DFT results

amorphous Ga-Zn oxide (Ga:Zn = 5:1), Ga atom (with a share of the trapped electrons; neighbours O at 1.90, 1.90 and 2.05 Å; nearest metal Ga at 2.55 Å; 1.69 Å from the defect) at an O vacancy (charge 0; the missing O was bonded to 3 Ga; nearest metals Ga at 1.5 Å, Ga at 1.7 Å, Ga at 2.9 Å, Ga at 3.0 Å and Zn at 3.5 Å); r²SCAN (remark: not checked against measurements; a learned potential made the glass; with the core hole its sign may differ); initial-state Ga 1s core-level binding energy shift relative to the Ga average in the defect-free film: -0.06 eV; initial-state contribution to the Ga 1s binding energy shift, referenced to the same atom with no defect present: -0.10 eV
amorphous multicomponent oxide with In, Ga and Zn cations in a mole ratio of 1:3:2, Ga atom (bonded to 5 O; 2.43 Å from the defect) at an O vacancy (charge +2; the missing O was bonded to 1 In and 2 Ga; nearest metals In at 2.2 Å, Ga at 2.4 Å, Ga at 2.8 Å, Ga at 2.9 Å and Zn at 3.0 Å); r²SCAN (remark: not checked against measurements; a learned potential made the glass; without the cell's charged background, about 0.2 eV higher per unit of positive charge; with the core hole its sign may differ); initial-state Ga 1s core-level binding energy shift relative to the Ga average in the defect-free film: 0.21 eV; initial-state contribution to the Ga 1s binding energy shift, referenced to the same atom with no defect present: 0.27 eV
a-InGaZnO₄ (cooling rate 3 K/ps), Ga atom (bonded to 4 O; 3.60 Å from the defect) at an O vacancy with one H 2.4 Å away (charge -1; as H on metal; the missing O was bonded to 2 Ga and 1 Zn; the metals nearest to the vacant site are Zn at 1.4 Å, Ga at 1.4 Å, Ga at 2.0 Å, Zn at 3.4 Å and Zn at 3.7 Å); r²SCAN (remark: not checked against measurements; a learned potential made the glass; it may ionize in a larger cell; metals trap two of the electrons, and in HSE06 such forms are almost never as stable as charge +1; without the cell's charged background, about 0.2 eV higher per unit of positive charge; with the core hole its sign may differ); initial-state Ga 1s core-level binding energy shift relative to the Ga average in the defect-free film: 0.19 eV; initial-state contribution to the Ga 1s binding energy shift, referenced to the same atom with no defect present: -0.04 eV
amorphous multicomponent oxide with In, Ga and Zn cations in a mole ratio of 1:2:1, Ga atom (bonded to 5 O; 2.77 Å from the defect) (the lower in shift of 2 such) at interstitial H (charge +1; as a hydroxyl; nearest metals Ga at 2.3 Å, In at 2.6 Å, Ga at 2.8 Å, Ga at 2.8 Å and Ga at 2.9 Å); r²SCAN (remark: not checked against measurements; a learned potential made the glass; without the cell's charged background, about 0.2 eV higher per unit of positive charge; with the core hole its sign may differ); initial-state Ga 1s core-level binding energy shift relative to the Ga average in the defect-free film: 0.35 eV; initial-state contribution to the Ga 1s binding energy shift, referenced to the same atom with no defect present: 0.14 eV
amorphous multicomponent oxide with In, Ga and Zn cations in a mole ratio of 3:2:1, Ga atom (bonded to 5 O; 2.69 Å from the defect) at interstitial H (charge +1; as a hydroxyl; nearest metals Ga at 2.4 Å, In at 2.6 Å, Ga at 2.7 Å, Ga at 2.7 Å and In at 3.2 Å); r²SCAN (remark: not checked against measurements; a learned potential made the glass; without the cell's charged background, about 0.2 eV higher per unit of positive charge; with the core hole its sign may differ); initial-state Ga 1s core-level binding energy shift relative to the Ga average in the defect-free film: -0.07 eV; initial-state contribution to the Ga 1s binding energy shift, referenced to the same atom with no defect present: 0.17 eV
amorphous multicomponent oxide with In, Ga and Zn cations in a mole ratio of 1:4:1, Ga atom (bonded to 5 O; to 6 O without the defect; 2.18 Å from the defect) at an O vacancy holding one H (charge -1; as H on metal; the missing O was bonded to 1 In, 1 Ga and 2 Zn; nearest metals Zn at 1.9 Å, Zn at 2.0 Å, Ga at 2.2 Å, In at 2.2 Å and Ga at 3.4 Å); r²SCAN (remark: not checked against measurements; a learned potential made the glass; metals trap two of the electrons, and in HSE06 such forms are almost never as stable as charge +1; includes a lasting rearrangement of the glass; without the cell's charged background, about 0.2 eV higher per unit of positive charge; with the core hole its sign may differ); initial-state Ga 1s core-level binding energy shift relative to the Ga average in the defect-free film: 0.37 eV; initial-state contribution to the Ga 1s binding energy shift, referenced to the same atom with no defect present: 0.02 eV
non-crystalline Ga-Zn oxide of metal composition Ga:Zn = 2:1, Ga atom (bonded to 4 O; 3.27 Å from the defect) at interstitial H (charge -1; as H on metal; nearest metals Ga at 1.6 Å, Ga at 2.7 Å, Zn at 3.0 Å, Zn at 3.0 Å and Ga at 3.1 Å); r²SCAN (remark: not checked against measurements; a learned potential made the glass; usually not the lowest form at this charge; without the cell's charged background, about 0.2 eV higher per unit of positive charge; with the core hole its sign may differ); initial-state Ga 1s core-level binding energy shift relative to the Ga average in the defect-free film: -0.46 eV; initial-state contribution to the Ga 1s binding energy shift, referenced to the same atom with no defect present: -0.10 eV
amorphous multicomponent oxide with In, Ga and Zn cations in a mole ratio of 1:3:6, Ga atom (bonded to 5 O; 2.37 Å from the defect) at interstitial H (charge +1; as a hydroxyl; nearest metals Ga at 2.4 Å, Ga at 2.5 Å, Zn at 2.6 Å, Zn at 2.7 Å and Ga at 2.9 Å); r²SCAN (remark: not checked against measurements; a learned potential made the glass; without the cell's charged background, about 0.2 eV higher per unit of positive charge; with the core hole its sign may differ); initial-state Ga 1s core-level binding energy shift relative to the Ga average in the defect-free film: 0.40 eV; initial-state contribution to the Ga 1s binding energy shift, referenced to the same atom with no defect present: 0.48 eV
amorphous multicomponent oxide with In, Ga and Zn cations in a mole ratio of 2:1:3, Ga atom (bonded to 4 O; 3.58 Å from the defect) at an O vacancy (charge 0; the missing O was bonded to 1 Ga and 3 Zn; nearest metals Ga at 1.6 Å, Zn at 1.7 Å, Zn at 1.9 Å, Zn at 2.4 Å and Zn at 3.4 Å); r²SCAN (remark: not checked against measurements; a learned potential made the glass; with the core hole its sign may differ); initial-state Ga 1s core-level binding energy shift relative to the Ga average in the defect-free film: -0.27 eV; initial-state contribution to the Ga 1s binding energy shift, referenced to the same atom with no defect present: -0.07 eV
non-crystalline In-Ga oxide of metal composition In:Ga = 1:2, Ga atom (neighbours O at 1.79, 1.86, 1.87 and 1.91 Å; nearest metal Ga at 3.20 Å; 2.1 Å from the defect) at an O vacancy (charge +2; the missing O was bonded to 3 Ga; nearest metals Ga at 1.9 Å, Ga at 2.1 Å, Ga at 2.4 Å, Ga at 3.1 Å and In at 3.3 Å); r²SCAN (remark: not checked against measurements; a learned potential made the glass; without the cell's charged background, about 0.2 eV higher per unit of positive charge; with the core hole its sign may differ); initial-state Ga 1s core-level binding energy shift relative to the Ga average in the defect-free film: 0.16 eV; initial-state contribution to the Ga 1s binding energy shift, referenced to the same atom with no defect present: 0.54 eV
non-crystalline In-Ga oxide of metal composition In:Ga = 2:1, Ga atom (bonded to 4 O; 3.61 Å from the defect) (the higher in shift of 2 such) at an O vacancy holding two H (charge +2; as one H on metal and a hydroxyl; the missing O was bonded to 4 In; nearest metals In at 2.1 Å, In at 2.2 Å, In at 2.5 Å, In at 2.6 Å and Ga at 3.6 Å); r²SCAN (remark: not checked against measurements; a learned potential made the glass; without the cell's charged background, about 0.2 eV higher per unit of positive charge; with the core hole its sign may differ); initial-state Ga 1s core-level binding energy shift relative to the Ga average in the defect-free film: 0.33 eV; initial-state contribution to the Ga 1s binding energy shift, referenced to the same atom with no defect present: 0.12 eV
amorphous multicomponent oxide with In, Ga and Zn cations in a mole ratio of 2:1:1, Ga atom (bonded to 4 O; 3.36 Å from the defect) at an O vacancy with one H 2.3 Å away (charge -1; as H on metal; the missing O was bonded to 1 In, 1 Ga and 1 Zn; the metals nearest to the vacant site are Ga at 1.6 Å, In at 1.8 Å, Zn at 2.6 Å, Zn at 2.9 Å and Ga at 3.4 Å); r²SCAN (remark: not checked against measurements; a learned potential made the glass; metals trap two of the electrons, and in HSE06 such forms are almost never as stable as charge +1; without the cell's charged background, about 0.2 eV higher per unit of positive charge; with the core hole its sign may differ); initial-state Ga 1s core-level binding energy shift relative to the Ga average in the defect-free film: 0.12 eV; initial-state contribution to the Ga 1s binding energy shift, referenced to the same atom with no defect present: 0.04 eV